DFT results

When the AlInP2(100) [zincblende (110)]/MoSe2(0001) interface, fit 2 is calculated with r2SCAN+rVV10, the work of separation is 0.268 J/m², the shortest distance across is 3.32 Å and the interface dipole is 0.0361 eV.

When Fm-3m TaC(100) on 6H SiC(10-10) is calculated with r2SCAN+rVV10, the shortest distance across is 1.91 Å and the interface dipole is -1.43 eV.

We ran r2SCAN+rVV10 on the Ti2AlN(0001)/hexagonal CdSe(0001)A interface (remark: this method failed a lab check: work of separation) and found that its work of separation is 2.74 J/m².

When monolayer BiOI on Co(10-10) is calculated with r2SCAN+rVV10, the unrelaxed work of separation is 0.692 J/m², the spacing is 2.58 Å, the work function of the contact is 4.86 eV and the change of vacuum level on adding the sheet is -0.665 eV.

When P21/m TiS3(001) on P4/nmm LaCuOSe(102) is calculated with r2SCAN+rVV10, the work of separation is 0.585 J/m², the shortest distance across is 2.38 Å and the interface dipole is 0.973 eV.

When the ZrNi3(10-10)/TiC(100) interface is calculated with r2SCAN+rVV10, the work of separation is 3.26 J/m², the shortest distance across is 1.95 Å and the contact potential is 0.290 eV.

We ran r2SCAN+rVV10 on the (010) surface of Ga2 In1 N3 (Cm, monoclinic) and found that its ionization potential is 5.7 eV.

We ran r2SCAN+rVV10 on the MgV2O6(001)/hexagonal MoTe2(0001) interface, fit 2 and found that its work of separation is 0.283 J/m², its shortest distance across is 3.15 Å and its interface dipole is 0.316 eV.

When the (001) surface of Cu3 Ge1 Te4 (I-42m, tetragonal) is calculated with r2SCAN+rVV10, the surface energy is 0.6 J/m2.

We ran r2SCAN+rVV10 on the Al4C3(0001)/MgAl2O4(111) interface and found that its work of separation is 2.01 J/m², its shortest distance across is 1.90 Å and its interface dipole is 2.00 eV.

We ran r2SCAN+rVV10 with HSE06 band edges on P21/c Ag2SiS3(10-1) on P63mc ZnO(0001)A and found that its valence offset (film less substrate) is 1.71 eV and its conduction offset (film less substrate) is 1.70 eV.

When BiTeBr/WSi2N4 bilayer is calculated with r2SCAN+rVV10, the binding energy is 14.0 meV/Å², the spacing is 3.36 Å and the interface dipole is 0.0736 eV.